Calculated properties

rev-vdW-DF2 run on CdI2-type hafnium disulphide, two-dimensional structure, N = 2 layers finished: ionization potential (IP) = 6.5 eV
HISS run on ordered Ga₀.₇₅Al₀.₂₅P₀.₂₅Sb₀.₇₅, film, in (11-20) orientation,, approximately 8 Å thick, indexed in the ordered unit cell, with As on the outermost Sb sites finished: ionization potential (IP) = 5.7 eV